{"compound": "wurtzite GaN with Li on 8.33% of the cation sites and Hf on 16.7% of the cation sites", "system": "stress-free, one quasi-random Ga36Hf8Li4N48 cell, lowest unconstrained path found for polarization reversal in 48 formula units", "method": "DFT-LDA", "remark": "not checked against measurements", "ΔE_sw (switching barrier) [meV per formula unit]": 81.5}
{"compound": "wurtzite-type GaN with magnesium substituted on 8.33% and hafnium on 8.33% of the cation sites", "system": "(0001) film, in-plane biaxial strain -2%, a single quasi-random Ga₄₀Mg₄Hf₄N₄₈ configuration, best (lowest) unconstrained path found for reversing P in 48 f.u.", "method": "DFT (r2SCAN)", "remark": "not checked against measurements", "ΔE_sw (switching barrier) [meV per formula unit]": 107.0}